Relaxed structures from a DFT study of H2O adsorbed on Al/Rh-terminated RhAl(110) precovered with 8.9 O per nm²

They can include metastable forms and reference structures, such as a clean host or a free molecule. Learned potentials proposed many of the starting structures, and made any amorphous part.

A slab (Al32H2O10Rh32), relaxed in rev-vdW-DF2 with the first 32 atoms held:
76
Lattice="10.3569 0 0 -3.4523 9.7646 0 0 0 22.5" pbc="T T F"
Rh 0.863 1.221 6
Al 3.452 1.221 6
Rh 6.042 1.221 6
Al 8.631 1.221 6
Al 0 3.662 6
Rh 2.589 3.662 6
Al 5.178 3.662 6
Rh 7.768 3.662 6
Rh -0.863 6.103 6
Al 1.726 6.103 6
Rh 4.315 6.103 6
Al 6.905 6.103 6
Al -1.726 8.544 6
Rh 0.863 8.544 6
Al 3.452 8.544 6
Rh 6.042 8.544 6
Al 0 0 8.114
Rh 2.589 0 8.114
Al 5.178 0 8.114
Rh 7.768 0 8.114
Rh -0.863 2.441 8.114
Al 1.726 2.441 8.114
Rh 4.315 2.441 8.114
Al 6.905 2.441 8.114
Al -1.726 4.882 8.114
Rh 0.863 4.882 8.114
Al 3.452 4.882 8.114
Rh 6.042 4.882 8.114
Rh -2.589 7.324 8.114
Al 0 7.324 8.114
Rh 2.589 7.324 8.114
Al 5.179 7.324 8.114
Rh 6.047 1.242 10.144
Rh 0.845 8.531 10.145
Rh 0.897 1.199 10.245
Al 3.484 1.198 10.195
Al 8.671 1.245 10.201
Al 0.028 3.643 10.219
Rh 2.622 3.636 10.246
Al 5.195 3.678 10.224
Rh 7.754 3.696 10.212
Rh -0.9 6.105 10.211
Al 1.716 6.057 10.201
Rh 4.284 6.105 10.178
Al 6.884 6.118 10.208
Al -1.736 8.524 10.224
Al 3.456 8.541 10.206
Rh 6.029 8.573 10.179
Rh 7.723 0.074 12.076
Rh 4.388 2.378 12.105
Rh 2.508 7.338 12.076
Rh -0.782 9.719 12.106
Rh -0.808 2.433 12.168
Rh 0.893 4.832 12.169
Rh 5.972 4.991 12.161
Rh 7.642 7.352 12.161
Al 6.921 2.553 12.507
Al -0.096 7.273 12.507
Al 8.558 4.936 12.625
Al 0.041 0.108 12.731
Al 3.364 4.8 12.739
Al 1.732 2.439 12.816
O 6.024 1.289 13.384
O 0.787 8.543 13.391
O 8.086 3.46 13.511
O -0.563 5.872 13.51
O 4.51 5.956 13.525
O 6.245 8.406 13.525
O 1.401 0.874 13.666
O 3.103 3.259 13.673
Al 4.614 7.722 13.691
Al 2.06 9.529 14.102
O 3.414 8.571 14.63
H 3.318 0.363 15.116
H 4.202 1.641 15.091
O 4.239 0.673 15.281

A slab (Al32H2O10Rh32), relaxed in rev-vdW-DF2 with the first 32 atoms held:
76
Lattice="10.3569 0 0 -3.4523 9.7646 0 0 0 22.5" pbc="T T F"
Rh 0.863 1.221 6
Al 3.452 1.221 6
Rh 6.042 1.221 6
Al 8.631 1.221 6
Al 0 3.662 6
Rh 2.589 3.662 6
Al 5.178 3.662 6
Rh 7.768 3.662 6
Rh -0.863 6.103 6
Al 1.726 6.103 6
Rh 4.315 6.103 6
Al 6.905 6.103 6
Al -1.726 8.544 6
Rh 0.863 8.544 6
Al 3.452 8.544 6
Rh 6.042 8.544 6
Al 0 0 8.114
Rh 2.589 0 8.114
Al 5.178 0 8.114
Rh 7.768 0 8.114
Rh -0.863 2.441 8.114
Al 1.726 2.441 8.114
Rh 4.315 2.441 8.114
Al 6.905 2.441 8.114
Al -1.726 4.882 8.114
Rh 0.863 4.882 8.114
Al 3.452 4.882 8.114
Rh 6.042 4.882 8.114
Rh -2.589 7.324 8.114
Al 0 7.324 8.114
Rh 2.589 7.324 8.114
Al 5.179 7.324 8.114
Rh 0.871 1.218 10.218
Al 3.458 1.216 10.22
Rh 6.033 1.241 10.163
Al 8.635 1.216 10.2
Al 0.003 3.659 10.205
Rh 2.595 3.655 10.216
Al 5.181 3.663 10.23
Rh 7.768 3.664 10.219
Rh -0.865 6.102 10.22
Al 1.731 6.1 10.2
Rh 4.321 6.086 10.182
Al 6.905 6.103 10.222
Al -1.727 8.542 10.231
Rh 0.841 8.545 10.162
Al 3.455 8.542 10.171
Rh 6.059 8.544 10.18
Rh 9.491 2.429 12.13
Rh 0.875 4.888 12.13
Rh 2.591 7.361 12.081
Rh 4.282 9.748 12.081
Rh 4.326 2.411 12.153
Rh 6.04 4.908 12.16
Rh 7.743 7.317 12.161
Rh -0.828 9.763 12.154
Al 1.743 2.426 12.589
Al 6.898 2.421 12.585
Al 3.47 4.941 12.614
Al 8.619 4.891 12.616
Al 0.012 7.331 12.585
Al 6.855 9.73 12.616
O 0.663 1.337 13.521
O 7.989 3.483 13.528
O 2.418 3.806 13.517
O -0.616 5.947 13.532
O 5.757 1.456 13.584
O 4.668 5.848 13.619
Al 4.787 7.603 13.584
O 6.405 8.296 13.62
O 0.558 8.728 13.575
Al 2.048 9.541 14.044
O 3.467 8.546 14.285
O 4.84 0.234 15.828
H 4.832 1.205 15.944
H 0.47 9.68 15.941

A slab (Al32H2O10Rh32), relaxed in rev-vdW-DF2 with the first 32 atoms held:
76
Lattice="10.3569 0 0 -3.4523 9.7646 0 0 0 22.5" pbc="T T F"
Rh 0.863 1.221 6
Al 3.452 1.221 6
Rh 6.042 1.221 6
Al 8.631 1.221 6
Al 0 3.662 6
Rh 2.589 3.662 6
Al 5.178 3.662 6
Rh 7.768 3.662 6
Rh -0.863 6.103 6
Al 1.726 6.103 6
Rh 4.315 6.103 6
Al 6.905 6.103 6
Al -1.726 8.544 6
Rh 0.863 8.544 6
Al 3.452 8.544 6
Rh 6.042 8.544 6
Al 0 0 8.114
Rh 2.589 0 8.114
Al 5.178 0 8.114
Rh 7.768 0 8.114
Rh -0.863 2.441 8.114
Al 1.726 2.441 8.114
Rh 4.315 2.441 8.114
Al 6.905 2.441 8.114
Al -1.726 4.882 8.114
Rh 0.863 4.882 8.114
Al 3.452 4.882 8.114
Rh 6.042 4.882 8.114
Rh -2.589 7.324 8.114
Al 0 7.324 8.114
Rh 2.589 7.324 8.114
Al 5.179 7.324 8.114
Rh 6.035 1.239 10.139
Rh 0.87 1.223 10.194
Al 3.464 1.194 10.209
Al 8.643 1.223 10.196
Rh 2.614 3.649 10.248
Al 0.029 3.667 10.212
Al 5.199 3.663 10.224
Rh 7.781 3.672 10.226
Rh -0.89 6.111 10.195
Al 1.731 6.089 10.207
Rh 4.317 6.085 10.167
Al 6.898 6.11 10.211
Al -1.736 8.539 10.228
Rh 0.832 8.538 10.184
Al 3.444 8.527 10.196
Rh 6.03 8.561 10.2
Rh 2.558 0.024 12.138
Rh 7.672 0.048 12.081
Rh -0.839 2.438 12.136
Rh 4.368 2.379 12.115
Rh 2.589 7.316 12.12
Rh 0.876 4.903 12.159
Rh 6.029 4.933 12.153
Rh 7.703 7.326 12.154
Al 6.92 2.532 12.536
Al 1.749 2.52 12.632
Al 8.596 4.898 12.61
Al 0.037 7.42 12.588
Al 6.783 9.719 12.585
Al 3.406 4.85 12.741
O 6.065 1.217 13.404
O 0.835 1.21 13.453
O -0.609 5.984 13.451
O 3.011 3.325 13.626
O 8.047 3.481 13.557
O 4.683 5.794 13.605
Al 4.713 7.561 13.613
O 6.301 8.316 13.612
O 0.438 8.804 13.653
Al 2.032 9.444 14.045
O 3.296 8.28 14.375
O 4.825 0.478 15.704
H 4.929 1.451 15.693
H 3.865 0.294 15.764

A slab (Al32H2O10Rh32), relaxed in rev-vdW-DF2 with the first 32 atoms held:
76
Lattice="10.3569 0 0 -3.4523 9.7646 0 0 0 22.5" pbc="T T F"
Rh 0.863 1.221 6
Al 3.452 1.221 6
Rh 6.042 1.221 6
Al 8.631 1.221 6
Al 0 3.662 6
Rh 2.589 3.662 6
Al 5.178 3.662 6
Rh 7.768 3.662 6
Rh -0.863 6.103 6
Al 1.726 6.103 6
Rh 4.315 6.103 6
Al 6.905 6.103 6
Al -1.726 8.544 6
Rh 0.863 8.544 6
Al 3.452 8.544 6
Rh 6.042 8.544 6
Al 0 0 8.114
Rh 2.589 0 8.114
Al 5.178 0 8.114
Rh 7.768 0 8.114
Rh -0.863 2.441 8.114
Al 1.726 2.441 8.114
Rh 4.315 2.441 8.114
Al 6.905 2.441 8.114
Al -1.726 4.882 8.114
Rh 0.863 4.882 8.114
Al 3.452 4.882 8.114
Rh 6.042 4.882 8.114
Rh -2.589 7.324 8.114
Al 0 7.324 8.114
Rh 2.589 7.324 8.114
Al 5.179 7.324 8.114
Rh 0.848 8.542 10.145
Rh 0.87 1.215 10.235
Al 3.458 1.217 10.215
Rh 6.034 1.24 10.168
Al 8.634 1.22 10.195
Al 0 3.657 10.205
Rh 2.592 3.654 10.208
Al 5.178 3.665 10.228
Rh 7.765 3.665 10.214
Rh -0.862 6.102 10.228
Al 1.731 6.095 10.194
Rh 4.315 6.094 10.196
Al 6.906 6.101 10.218
Al -1.723 8.542 10.234
Al 3.46 8.543 10.181
Rh 6.061 8.546 10.174
Rh 4.317 2.413 12.148
Rh 9.477 2.433 12.129
Rh 0.884 4.877 12.126
Rh 2.551 7.374 12.079
Rh 4.299 9.756 12.086
Rh 6.038 4.909 12.158
Rh 7.736 7.317 12.162
Rh -0.79 9.749 12.157
Al 1.739 2.399 12.609
Al 6.879 2.41 12.579
Al 8.619 4.895 12.628
Al 3.47 4.957 12.594
Al -0.048 7.286 12.591
Al 6.905 9.752 12.618
O 0.586 1.398 13.549
O 7.954 3.49 13.52
O 2.428 3.803 13.491
O 0.705 8.657 13.473
O 5.726 1.465 13.593
O -0.574 5.884 13.567
O 4.656 5.859 13.614
Al 4.781 7.614 13.577
O 6.404 8.307 13.58
Al 2.122 9.53 14.034
O 3.557 8.587 14.39
O 5.14 0.182 15.898
H 5.151 1.153 16.015
H 2.355 9.566 16.499

A slab (Al32O9Rh32), relaxed in rev-vdW-DF2 with the first 32 atoms held:
73
Lattice="10.3569 0 0 -3.4523 9.7646 0 0 0 22.5" pbc="T T F"
Rh 0.863 1.221 6
Al 3.452 1.221 6
Rh 6.042 1.221 6
Al 8.631 1.221 6
Al 0 3.662 6
Rh 2.589 3.662 6
Al 5.178 3.662 6
Rh 7.768 3.662 6
Rh -0.863 6.103 6
Al 1.726 6.103 6
Rh 4.315 6.103 6
Al 6.905 6.103 6
Al -1.726 8.544 6
Rh 0.863 8.544 6
Al 3.452 8.544 6
Rh 6.042 8.544 6
Al 0 0 8.114
Rh 2.589 0 8.114
Al 5.178 0 8.114
Rh 7.768 0 8.114
Rh -0.863 2.441 8.114
Al 1.726 2.441 8.114
Rh 4.315 2.441 8.114
Al 6.905 2.441 8.114
Al -1.726 4.882 8.114
Rh 0.863 4.882 8.114
Al 3.452 4.882 8.114
Rh 6.042 4.882 8.114
Rh -2.589 7.324 8.114
Al 0 7.324 8.114
Rh 2.589 7.324 8.114
Al 5.179 7.324 8.114
Rh 0.867 1.224 10.19
Al 3.461 1.203 10.218
Rh 6.034 1.238 10.156
Al 8.637 1.226 10.184
Al 0.024 3.668 10.208
Rh 2.607 3.656 10.238
Al 5.196 3.655 10.229
Rh 7.778 3.67 10.221
Rh -0.887 6.109 10.196
Al 1.73 6.096 10.2
Rh 4.329 6.078 10.165
Al 6.9 6.108 10.213
Al -1.735 8.541 10.231
Rh 0.824 8.545 10.192
Al 3.44 8.526 10.193
Rh 6.035 8.556 10.193
Rh 2.542 0.033 12.148
Rh 7.704 0.036 12.073
Rh -0.851 2.433 12.123
Rh 4.344 2.398 12.127
Rh 0.859 4.921 12.148
Rh 2.586 7.32 12.12
Rh 6.042 4.918 12.154
Rh 7.707 7.326 12.151
Al 1.727 2.522 12.607
Al 6.894 2.486 12.584
Al 8.6 4.891 12.605
Al 6.797 9.719 12.587
Al 3.435 4.902 12.734
Al 0.051 7.457 12.654
O 0.772 1.259 13.444
O -0.625 6 13.445
O 5.954 1.256 13.486
O 8.038 3.475 13.54
O 2.936 3.404 13.575
O 4.743 5.756 13.642
Al 4.722 7.515 13.643
O 6.277 8.321 13.591
O 0.361 8.88 13.717
Al 2.053 9.339 13.668
O 3.27 8.242 14.328
